Simulation summary

Compound & System & Method & Remark & (+3/+2) charge transition level above the VBM of Al$_{0.25}$Ga$_{0.75}$N [eV] \\
\hline
N vacancy close to the Si$_3$N$_4$/Al$_{0.25}$Ga$_{0.75}$N interface for the two polar orientations of Al$_{0.25}$Ga$_{0.75}$N & 3.3 Å into the Al$_{0.25}$Ga$_{0.75}$N from interface 2 (N-face (000-1) Al$_{0.25}$Ga$_{0.75}$N against Si$_3$N$_4$), site bonded to 1 Al + 3 Ga & DFT (r2SCAN) & one site in one model; a metastable level in HSE06; not converged with the cell's size; the same calculation in HSE06 missed its lab check & 0.43 \\